When alpha-PbO2-type GeO2 in Pbcn is calculated with GGA-PBEsol, the calculated band gap E_g is 1.90 eV. As measured, GeO2 (rutile, P42/mnm) has a band gap of 4.6 eV.

When C15b Laves phase Ni4MgCa is calculated with DFT-LDA, the V/N is 13.2 Å³/atom.

When Hg3BeSe2Te2 in Cmm2 is calculated with r2SCAN meta-GGA, the calculated band gap E_g is 0.36 eV.

We ran PET-MAD-S 1.6 (machine-learned potential) on AgBaF6 in R-3m and found that its stiffness matrix element C11 is 82.34 GPa, its stiffness matrix element C12 is 43.31 GPa, its stiffness matrix element C13 is 31.07 GPa, its stiffness matrix element C33 is 124.8 GPa and its stiffness matrix element C44 is 5.52 GPa.